Computed values

| Crystal | Symmetry | Case | Method | Remark | Result |
|---|---|---|---|---|---|
| Hf1 S3 Se3 Zr2 | Cm | +0.8% (001) biaxial strain | rev-vdW-DF2 | - | directionally averaged hole effective mass (harmonic mean) 0.341 mₑ; E_strained − E_unstrained 1.257 meV atom⁻¹; average of the two in-plane principal stresses (tension taken as positive) 1.132 GPa |
| Ir4Sb4TeS3 | R3 | on the lattice of Ir4Bi4TeS3 | MS-B86bl | - | theoretical bandgap 0.96 eV |
| Ge1 Rh5 | C2/m | -1.5% (001) biaxial strain | r²SCAN | - | distance from germanium to the furthest atom in its first coordination sphere 2.695 Å; strain perpendicular to the (001) plane 1.114 % |
| In3 Pd4 Sn3 | P-1 | - | GGA-PBEsol | - | E_form -0.44 eV/atom |
| Hg3 S2 Se2 Zn1 | P3m1 | uniaxial strain ε = +1% along [1-100] | r²SCAN | - | a 4.190 Å; c-axis lattice parameter 13.89 Å; volumetric mass density 7.047 g/cm3; ⟨d_NN⟩ 2.526 Å; shortest bond length from Zn to its first coordination sphere 2.449 Å; distance from zinc to the furthest atom in its first coordination sphere 2.503 Å |
| Cu2 Ge1 Hg1 Se1 Te3 | Cm | +2.4% (001) biaxial strain | HSE | doubtful | theoretical bandgap 0.24 eV |
| Fe5PtPd3Ni | P4mm | -1.5% biaxial strain in the (100) plane | EAM (force field) | - | atomic volume 12.7 Å³/atom |
| H1 K1 Na1 P1 | P3m1 | under uniaxial strain of +3% in the [11-20] direction, other dimensions fixed | PET-OMat-S (machine-learned potential) | - | E_strained − E_unstrained 2.518 meV atom⁻¹; σ_uniaxial (tensile > 0) 1.099 GPa |
| Mg3 Sn3 Ta1 Zn3 Zr2 | P-1 | ordered, space group P-1, 67% unlike pairs | GAM | - | D(E) averaged from about 0.4 eV below to about 0.4 eV above E_F 0.449 states/eV per atom |
| Hf2SnSSe5 | P3m1 | +2% biaxial strain in the (0001) plane | HSE06+D3 | - | a 3.816 Å; c-axis lattice parameter 18.75 Å; volumetric mass density 6.340 g/cm3; ⟨d_NN⟩ 2.661 Å; shortest bond length from Se to its first coordination sphere 2.677 Å; distance from selenium to the furthest atom in its first coordination sphere 2.699 Å |
| HfSnPtSe6 | P3m1 | on the lattice of HfSnPtS6 | rev-vdW-DF2 | - | D(E) averaged from about 0.2 eV below to about 0.2 eV above E_F 0.173 states/eV per atom |
| Ga1 Se1 | Fm-3m | - | LDA | doubtful: it includes the strain energy of another functional's geometry | ΔE relative to I4/mmm 0.78 meV atom⁻¹ |